{"compound": "Zr2SnC MAX phase", "method": "SevenNet-0 (machine-learned potential)", "cell volume per atom [Å3/atom]": 18}
{"compound": "magnesium cadmium mercury sulfide MgCd2HgS4", "space_group": "I-42m", "method": "rev-vdW-DF2", "effective mass of electrons [m0]": 0.14}